{"compound": "NiAs-type nickel bismuthide(10-10)", "system": "film thickness 14.2 Å", "method": "GGA-PBE", "remark": "doubtful: the k-mesh, or the interpolation on it, may be too coarse", "density of states within about 0.2 eV of the Fermi energy [states/eV per atom]": 0.723}
{"compound": "Cu2NiSn", "space_group": "Cmcm", "method": "GGA-PBE", "density of states within about 0.2 eV of the Fermi energy [states/eV per atom]": 0.449}
{"compound": "tetragonal Cs2AgF4", "method": "GGA-PBE", "density of states within about 0.2 eV of the Fermi energy [states/eV per atom]": 0.476}
{"compound": "CoPtNi", "system": "(001) film, about 13 Å thick ({0001} on the underlying hexagonal axes), with Al for the outermost Pt", "method": "GGA-PBEsol", "density of states within about 0.2 eV of the Fermi energy [states/eV per atom]": 1.162, "spin polarization near E_F [%]": -55.79, "largest atomic spin magnetic moment [μB]": 1.726}
{"compound": "MnP-type nickel monosilicide(0 0 1)", "system": "film thickness 10.9 Å", "method": "vdW-DF-C09", "density of states within about 0.2 eV of the Fermi energy [states/eV per atom]": 0.358}
{"compound": "iron diantimonide", "system": "(010) thin film, thickness ~10 Å, Sn replacing the outermost Sb atoms", "method": "WC", "density of states within about 0.2 eV of the Fermi energy [states/eV per atom]": 0.932, "spin polarization near E_F [%]": -31.26, "largest atomic spin magnetic moment [μB]": 1.898}
{"compound": "rock-salt LuBi", "space_group": "Fm-3m", "system": "(001) surface, 6.2 Å film", "method": "LDA", "remark": "doubtful", "density of states within about 0.2 eV of the Fermi energy [states/eV per atom]": 0.089}
{"compound": "ZrTiSi4", "space_group": "F222", "method": "GGA-PBEsol", "density of states within about 0.2 eV of the Fermi energy [states/eV per atom]": 0.365}
{"compound": "Fe4Ni", "space_group": "I4/m", "method": "GGA-PBEsol", "density of states within about 0.2 eV of the Fermi energy [states/eV per atom]": 1.039, "spin polarization near E_F [%]": -35.35, "largest atomic spin magnetic moment [μB]": 2.474}
{"compound": "B19 MoIr(1 1 0)", "space_group": "Pmma", "system": "film thickness 5.9 Å", "method": "GGA-PBE", "density of states within about 0.2 eV of the Fermi energy [states/eV per atom]": 1.048}
{"compound": "ScTaGaAl", "space_group": "Pmm2", "method": "GGA-PBEsol", "density of states within about 0.2 eV of the Fermi energy [states/eV per atom]": 0.643, "mean Fermi velocity ⟨v_F⟩ [10⁵ m/s]": 3.901, "G_H [GPa]": 66.34, "Hill Young's modulus E_H [GPa]": 167.8, "Poisson's ratio (Hill)": 0.264, "longitudinal sound velocity v_l (polycrystalline) [km s⁻¹]": 5.139}
{"compound": "CoCu(1 0 0)", "space_group": "C2/m", "system": "film thickness 12.3 Å", "method": "GGA-PBE", "density of states within about 0.2 eV of the Fermi energy [states/eV per atom]": 0.904, "spin polarization near E_F [%]": -60.63, "largest atomic spin magnetic moment [μB]": 1.717}
{"compound": "D022 TaAl3", "space_group": "I4/mmm", "system": "(100) surface, 3.8 Å film", "method": "LDA", "remark": "doubtful", "density of states within about 0.2 eV of the Fermi energy [states/eV per atom]": 1.012}
{"compound": "HfTa2O6", "space_group": "P-3m1", "method": "GGA-PBE", "density of states within about 0.2 eV of the Fermi energy [states/eV per atom]": 0.288}
{"compound": "Sc2Al", "space_group": "P63/mmc", "method": "LDA (VWN)", "density of states within about 0.2 eV of the Fermi energy [states/eV per atom]": 1.283}
{"compound": "AgAl3(0 1 0)", "space_group": "R-3m", "system": "film thickness 5.8 Å", "method": "vdW-DF-C09", "density of states within about 0.2 eV of the Fermi energy [states/eV per atom]": 0.392}